Simulation summary

Within PET-OMAD-S (machine-learned potential), RbBaP (space group F-43m, cubic) (remark: without LO-TO splitting) is found to have a highest optical phonon frequency at Γ of 161 1/cm.
1T-NbTe2 (space group P-3m1) was studied in rev-vdW-DF2, where its DOS within ~0.4 eV of E_F equals 0.634 states/eV per atom.
Within LDA, Rb3K3Te2F2 (space group Fmmm) is found to have an E_f of -1.82 eV/atom.
Within r2SCAN+D3(BJ), Y4Se3SCl4 (space group Fmm2, orthorhombic) (remark: doubtful) is found to have a hole conductivity effective mass (directional harmonic mean) of 0.791 mₑ.
Within PBEsol, Ga4N3Sb (space group P3m1, trigonal) is found to have a DOS within ~0.2 eV of E_F of 0.173 states/eV per atom.
AgLiHgSiSe4 (space group I-4) was studied in HSE06, where its atomic volume equals 25.0 Å3/atom.
Within SevenNet-l3i5 (machine-learned potential), Ba2PtAu (space group Amm2, orthorhombic) is found to have an atomic volume of 32.7 Å3/atom.
Within LDA, RuGe2 (space group C2/m, monoclinic) (+1% uniaxial deformation along [100]) is found to have a DOS within ~0.2 eV of E_F of 0.228 states/eV per atom, an E(ε) − E(0) of 1.195 meV atom⁻¹ and a uniaxial stress σ (positive in tension) of 2.943 GPa.
Within HSE06, Al2InP3 (space group P6322) (-3.6% biaxial strain in the (10-10) plane, other dimensions held) is found to have a DOS within ~0.4 eV of E_F of 0.202 states/eV per atom, an E(ε) − E(0) of 38.87 meV atom⁻¹ and a half-trace of the in-plane stress tensor (compression negative) of -10.71 GPa.
CaNb2O6 (space group C2/m) was studied in PBEsol (remark: doubtful), where its hole conductivity effective mass (directional harmonic mean) equals 1.393 mₑ.
Ta4Nb3V (space group P4/mmm, tetragonal) was studied in HSE06, where its calculated band gap equals 0.00 eV.
ordered LiAl0.5Ga0.5I4 (space group C2, monoclinic) (-1.5% uniaxial deformation along [001]) was studied in r2SCAN (remark: without LO-TO splitting), where its highest optical phonon frequency at Γ equals 340 1/cm.